[r²SCAN] ScFeCo2Sb2 (Pmn21): lowest zone-center optical phonon frequency (negative if imaginary) = 90.61 cm-1